Calculated properties

Crystal; System; Functional; Remark; Reaction energy relative to isolated adsorbed species, without coadsorbate interactions [eV]
surface reaction BH₂N(C(CH₃)(NCH₃))(CH₃)(ads) → Me-amd(ads) + BH₂(ads) on Ru(101̄1); Me-amd: N,N'-dimethylacetamidinate; rev-vdW-DF2; not checked against measurements; -0.02